Calculated properties

CCSD(T)//ωB97X-D3(BJ) run on gas-phase dissociation TiF2(NMe2) → TiF(NMe2) + F (remark: not checked against measurements) finished: D_0 = 6.70 eV
r²SCAN-D4//ωB97X-D3(BJ) run on gas-phase dissociation Ta(NtBu)Br → Ta(NtBu) + Br (remark: not checked against measurements; includes a large, rough spin-orbit shift; a ground state's spin is unsure) finished: D_0 = 4.20 eV
PBE0-D3(BJ)//ωB97X-D3(BJ) run on gas-phase dissociation AlH(OiPr) → Al(OiPr) + H (remark: not checked against measurements) finished: D_0 = 1.47 eV
PBE0-D3(BJ)//ωB97X-D3(BJ) run on the gas-phase dissociation ZnMe(vinyl) → ZnMe + C2H3 (remark: not checked against measurements) finished: D_0 = 3.34 eV
ωB97M-V//ωB97X-D3(BJ) run on gas-phase dissociation Mo(NtBu)H2 → MoH2 + NtBu (remark: not checked against measurements; unsure, as CCSD(T) disagrees) finished: D_0 = 4.38 eV
r²SCAN-D4//ωB97X-D3(BJ) run on BF2I → BFI + F (gas phase) (remark: not checked against measurements) finished: D_0 = 6.93 eV
r²SCAN-D4//ωB97X-D3(BJ) run on CoHF → CoF + H (gas phase) (remark: not checked against measurements; a ground state's spin is unsure) finished: D_0 = 2.85 eV
CCSD(T)//ωB97X-D3(BJ) run on the gas-phase dissociation GeH(vinyl) → Ge(vinyl) + H (remark: not checked against measurements) finished: D_0 = 2.96 eV
B2GP-PLYP-D3(BJ)//ωB97X-D3(BJ) run on gas-phase dissociation Sn(allyl)Me3 → SnMe3 + allyl (remark: not checked against measurements) finished: D_0 = 2.37 eV
CCSD(T)//ωB97X-D3(BJ) run on the gas-phase dissociation PdBr → Pd + Br (remark: not checked against measurements; includes a large, rough spin-orbit shift) finished: D_0 = 2.41 eV
B2GP-PLYP-D3(BJ)//ωB97X-D3(BJ) run on dissociation of gaseous TiF2(NH2) into TiF2 and NH2 (remark: not checked against measurements) finished: D_0 = 4.08 eV
CCSD(T)//ωB97X-D3(BJ) run on (CuH)2(g) → 2 CuH(g) (remark: not checked against measurements) finished: D_0 = 1.38 eV
B2GP-PLYP-D3(BJ)//ωB97X-D3(BJ) run on gas-phase dissociation MoO2(Me-amd)2 → MoO(Me-amd)2 + O, Me-amd: N,N'-dimethylacetamidinato (remark: not checked against measurements) finished: D_0 = 5.40 eV
ωB97M-V//ωB97X-D3(BJ) run on the gas-phase dissociation RuMe3 → RuMe2 + CH3 (remark: not checked against measurements) finished: D_0 = 2.40 eV
r²SCAN-D4//ωB97X-D3(BJ) run on the gas-phase dissociation Zn(acac) → Zn + acac, acac: acetylacetonato (remark: not checked against measurements) finished: D_0 = 1.87 eV
B2GP-PLYP-D3(BJ)//ωB97X-D3(BJ) run on the gas-phase dissociation LaH2(OH) → LaH2 + OH (remark: not checked against measurements) finished: D_0 = 5.41 eV
r²SCAN-D4//ωB97X-D3(BJ) run on Sb–SH bond cleavage in gas-phase Sb(SH) (remark: not checked against measurements) finished: D_0 = 2.44 eV
PBE0-D3(BJ)//ωB97X-D3(BJ) run on MoO2Br2 → MoOBr2 + O (gas phase) (remark: not checked against measurements) finished: D_0 = 5.83 eV
ωB97M-V//ωB97X-D3(BJ) run on dissociation of gaseous GeH2(GeH3) into GeH2 and GeH3 (remark: not checked against measurements) finished: D_0 = 1.80 eV
ωB97M-V//ωB97X-D3(BJ) run on gas-phase dissociation ZnMe(OAc) → Zn(OAc) + CH3 (remark: not checked against measurements) finished: D_0 = 3.18 eV
B2GP-PLYP-D3(BJ)//ωB97X-D3(BJ) run on the gas-phase dissociation CHClI → CHI + Cl (remark: not checked against measurements; a ground state's spin is unsure) finished: D_0 = 3.73 eV
ωB97M-V//ωB97X-D3(BJ) run on Co–Br bond in gas-phase CoBr (remark: not checked against measurements; the double hybrid and the other functionals disagree) finished: D_0 = 3.57 eV
PBE0-D3(BJ)//ωB97X-D3(BJ) run on gas-phase dissociation AsMe2(NHMe) → AsMe(NHMe) + CH3 (remark: not checked against measurements) finished: D_0 = 2.53 eV
PBE0-D3(BJ)//ωB97X-D3(BJ) run on WClBr3 → WClBr2 + Br (gas phase) (remark: not checked against measurements) finished: D_0 = 3.29 eV
B2GP-PLYP-D3(BJ)//ωB97X-D3(BJ) run on gas-phase dissociation SnMe(OMe)3 → SnMe(OMe)2 + OCH3 (remark: not checked against measurements) finished: D_0 = 3.30 eV
PBE0-D3(BJ)//ωB97X-D3(BJ) run on gas-phase dissociation 4-CF3C6H4NH2 → C7H6F2N (SMILES Nc1ccc([C](F)F)cc1) + F, parent molecule: 4-(trifluoromethyl)aniline (remark: not checked against measurements) finished: D_0 = 4.91 eV
PBE0-D3(BJ)//ωB97X-D3(BJ) run on TiH2 → TiH + H (gas phase) (remark: not checked against measurements) finished: D_0 = 2.54 eV
CCSD(T)//ωB97X-D3(BJ) run on CHF2CF2CH2F → CHF2CF2CH2 + F (gas phase), parent molecule: 1,1,2,2,3-pentafluoropropane (remark: not checked against measurements) finished: D_0 = 4.66 eV
r²SCAN-D4//ωB97X-D3(BJ) run on gas-phase dissociation GaMe2(CF3) → GaMe2 + CF3 (remark: not checked against measurements) finished: D_0 = 3.05 eV
ωB97M-V//ωB97X-D3(BJ) run on the gas-phase dissociation GaF2(OH) → GaF2 + OH (remark: not checked against measurements) finished: D_0 = 4.17 eV
CCSD(T)//ωB97X-D3(BJ) run on the gas-phase dissociation GaMeEt → GaMe + C2H5 (remark: not checked against measurements) finished: D_0 = 1.18 eV
B2GP-PLYP-D3(BJ)//ωB97X-D3(BJ) run on AlF2 → AlF + F (gas phase) (remark: not checked against measurements) finished: D_0 = 4.55 eV